SnTa3 (space group #223), -1.5% uniaxial strain along [111]
functional: r2SCAN meta-GGA
electronic DOS in a window of about ±0.2 eV centered on the Fermi energy: 1.061 states/eV per atom

MoTeS4 (space group P2/m)
functional: r2SCAN meta-GGA
electronic DOS in a window of about ±0.2 eV centered on the Fermi energy: 0.176 states/eV per atom
spin polarization around the Fermi energy: 99.71 %
highest spin moment of any atom: 1.755 μB

Fe3Ga (space group Immm), +2% uniaxial strain along [010]
functional: DFT-LDA
electronic DOS in a window of about ±0.2 eV centered on the Fermi energy: 1.157 states/eV per atom
avg. Fermi velocity vF: 1.912 10⁵ m/s
spin polarization around the Fermi energy: -7.90 %
highest spin moment of any atom: 1.815 μB
E_strained − E_unstrained: 1.468 meV/atom
uniaxial stress (+ tensile, − compressive): 2.717 GPa
expt.: unstrained Fe3Ga (Fm-3m): ordered moment 1.5 μB (for Fe, 298 K, site A)

Ga4AlPSb4 (space group R3m)
functional: r2SCAN meta-GGA
electronic DOS in a window of about ±0.2 eV centered on the Fermi energy: 0.030 states/eV per atom

RhTi6Te2 (space group #189)
functional: mBEEF
electronic DOS in a window of about ±0.2 eV centered on the Fermi energy: 0.790 states/eV per atom

Ta2W3C5 (space group #187)
functional: r2SCAN meta-GGA
electronic DOS in a window of about ±0.2 eV centered on the Fermi energy: 0.407 states/eV per atom

Ga2IrRu (space group #123)
functional: DFT (PBEsol)
remark: doubtful: the average over energy may be far from the value at the Fermi level itself, and can even change the other way
electronic DOS in a window of about ±0.2 eV centered on the Fermi energy: 0.460 states/eV per atom

LaSc2Si3 (space group P4/mmm), on the lattice of LaSc2Al3
functional: r2SCAN meta-GGA
electronic DOS in a window of about ±0.2 eV centered on the Fermi energy: 0.818 states/eV per atom
isotropically averaged Drude plasma energy: 3.693 eV
ħω_p,ab: 3.979 eV
unscreened plasma frequency along c: 3.041 eV
(ρλ)_avg over directions: 15.03 10⁻¹⁶ Ω m²
basal-plane resistivity scaling figure of merit (ρ0λ): 12.99 10⁻¹⁶ Ω m²

PbZrTiSe6 (space group #146)
functional: vdW-DF3-opt2
electronic DOS in a window of about ±0.2 eV centered on the Fermi energy: 0.755 states/eV per atom

Y3NbN4 (space group Cmmm)
functional: DFT (PBEsol)
electronic DOS in a window of about ±0.2 eV centered on the Fermi energy: 0.241 states/eV per atom

Y2AlSi3 (space group Imm2)
functional: HSE06 hybrid DFT
electronic DOS in a window of about ±0.2 eV centered on the Fermi energy: 0.368 states/eV per atom

MoAs (space group #194)
functional: HSE06 hybrid DFT
electronic DOS in a window of about ±0.2 eV centered on the Fermi energy: 0.324 states/eV per atom